r2SCAN+U+rVV10 predicts that MoHC2O3Cl6 [P-1] has a magnetization M of 0.08 μB/atom.
r2SCAN+U predicts that RaMoO3 [P4/mmm] has a magnetization M of 0.00 μB/atom.
r²SCAN gives Ra2EuBiO6 [R-3] a magnetization M of 0.00 μB/atom.
r²SCAN gives hexagonal Sc₂Co₁₂Si₇ [P6̄, hexagonal] a magnetization M of 0.00 μB/atom.